Calculated properties

An O atom (bonded to 2 In and 1 Ga; to 2 In and 2 Ga without the defect; 3.22 Å from the defect) at an O vacancy (charge 0; the missing O was bonded to 1 In, 1 Ga and 2 Zn; nearest metals Zn at 1.4 Å, Zn at 1.7 Å, In at 2.3 Å, Ga at 2.7 Å and Ga at 3.1 Å) in non-crystalline InGaZnO4 formed by cooling at 3 kelvin per picosecond was studied in LAK on r2SCAN geometries (remark: such values missed their lab check; a learned potential made the glass; includes a lasting rearrangement of the glass), where its ¹⁷O quadrupole coupling C_Q (eQV_zz/h) equals 2.54 MHz. Within r²SCAN, Si substituting for Al at the coincidence interface of Al-terminated θ-CuAl2(001) with TiN(001) (interfacial solute density of one atom per 0.72 nm², 1:4 surface cells in coincidence at 0°, TiN side strained by 0.3% and 0.3%) (remark: not checked against measurements; an idealized interface, with no sites tried inside the TiN) is found to have a bulk-to-free-surface segregation energy of a substitutional solute, bulk CuAl2 to CuAl2 fracture surface (negative ⇒ segregation favoured) of -0.21 eV. a free-standing (011) slab of antipolar orthorhombic (Pbca) Hf0.5Zr0.5O2 with 5 cation layers (indexing cell: 10.0 × 5.2 × 5.1 Å, cation order: alternating Hf/Zr planes, adsorbates: none) was studied in r2SCAN+rVV10 (remark: not checked against measurements; it may have no barrier to the lower form; only metastable; the k-mesh can miss a band edge), where its ionisation potential referenced to the higher of the two faces' vacuum levels equals 6.67 eV, its IE (lower-E_vac face) equals 6.10 eV, its χ (face with higher E_vac) equals 2.51 eV, its depth of the conduction band minimum below the lower of the two surface vacuum levels equals 1.94 eV and its theoretical energy gap (counting any surface states) equals 4.16 eV. Within r2SCAN (VASP), In-site Zn at the (111) ISF in InSb (space group F-43m) (in the q = -1 charge state) is found to have a Bader charge of Zn at the site nearest the fault plane of 0.4 e, a distance from Zn on the site closest to the fault plane to its nearest Sb neighbor of 2.670 Å, a Zn off-site displacement (site nearest the fault plane) of 0.01 Å, a QTAIM charge of Zn at a site remote from the fault of 0.3 e, a distance from Zn to its nearest Sb neighbor in the bulk-like region far from the fault of 2.664 Å and an off-center displacement of Zn far from the fault of 0.01 Å. 4H-SiC (P63mc) with As on 0.781% of the Si sites (3.8×10²⁰ cm⁻³) (periodic array of neutral dopants, site beside 4 C (quasi-cubic), at the undoped r2SCAN lattice, site symmetry 3m, no spin-orbit coupling) was studied in r²SCAN (remark: the same calculation in HSE06 missed its lab check; another form is close in energy, and other methods may prefer it), where its optical effective mass of the undoped host in the rigid-band approximation at the same electron concentration equals 0.407 m_e and its unscreened plasma frequency ħω_p (rigid-band model of the undoped host, same electron density) equals 1.13 eV. Within r2SCAN+rVV10, Rh_5 cluster on the clean RuO2(110) surface (no chemical reaction with the support) (remark: this method missed its lab check; the slab's magnetism may be an artefact) is found to have an energy of the heaped or upright form less the flat-lying form of -1.07 eV. Within r2SCAN+rVV10, the (-101) surface of monoclinic (P21/c) ZrO2 (with water at a chemical potential of -1.5 eV from a free molecule's energy at 0 K, lowest termination found) (remark: not checked against measurements) is found to have a water coverage of 2.8 H2O per nm². Within r2SCAN ΔSCF on r2SCAN+rVV10 geometries, a Cl atom (bonded to 3 Ru of the surface) of reacted SOCl2 (split into OS (on Ru) and 2 × Cl (on Ru)) on O(2×2)/Ru(0001) surface with hcp-site O at 1/4 ML coverage (adsorbed at a surface density of 0.99 × 10¹⁴ per cm²) (remark: not checked against measurements; other products may be lower) is found to have a chemical shift of the chlorine 2p3/2 binding energy relative to chlorine bonded to sulfur in SOCl2 vapour, corrected by adding the work function of the adsorbate-free surface of -2.81 eV, a ΔBE_initial(Cl 2p3/2) vs. Cl bonded to S in SOCl2(g), with Φ of the adsorbate-free surface added of 0.22 eV and a final-state term of ΔBE(Cl 2p3/2) vs. Cl bonded to S in gas-phase SOCl2, after adding the work function Φ of the adsorbate-free surface of -3.03 eV.